compound	case	functional	remark	result
Mo(110), with half a layer of O in threefold hollows (2×1)	N atom (bonded to 2 C and Ti; one of 2 alike) of intact adsorbed Ti(NMe2)4, coverage 0.89 per nm²	r2SCAN ΔSCF on r2SCAN+rVV10 geometries	its lab check passed, but had no case like this; at best metastable, as a reacted form is lower	core-level N 1s binding energy (from the Fermi level, calibrated to one measured line) 397.83 eV
clean monoclinic HfO$_2$(001) surface	N atom (bonded to N, and to Hf of the surface) of intact adsorbed N2, coverage 0.95 per nm²	HSE06 ΔSCF on r2SCAN+rVV10 geometries	its lab check passed, but had no case like this; the surface is metastable, as it has a lower form; less sure, as electrons probably drifted into a level that the hole pulls down	core-level N 1s binding energy (from the vacuum level of the adsorbate-free surface, calibrated to one measured line) 408.92 eV
β-Si3N4(0001) with 6.0 Si-H and 6.0 NH per nm²	surface N atom (bonded to 2 H and 2 Si; donating an H bond to Br; 0.1 Å below the adsorbate-free surface's top heavy atom) beside reacted HBr (split into Br (with no bond to the surface) and H (on N)), coverage 0.67 per nm²	PBEsol ΔSCF on r2SCAN+rVV10 geometries	its lab check passed, but had no case like this; other products may be lower	core-level N 1s binding energy (from the vacuum level of the adsorbate-free surface, calibrated to one measured line) 404.05 eV; core-level N 1s binding-energy shift (relative to the substrate's own line) 2.43 eV